Simulation summary

According to DFT-r2SCAN, Gd$_{2}$Pd$_{6}$In (space group P$\bar{3}$m1) (remark: doubtful) has a density of states within about 0.2 eV of the Fermi energy of 0.355 states/eV per atom. According to EV93, Hf$_{2}$NbS$_{3}$Te$_{3}$ (space group P3m1) (-3% (0001) biaxial strain) has a density of states within about 0.2 eV of the Fermi energy of 0.503 states/eV per atom.